Computed values

With r²SCAN, we obtain for a Ga₄Hf₁₂Y₆N₉(100) slab (P-1, triclinic) a work function of 4.00 eV.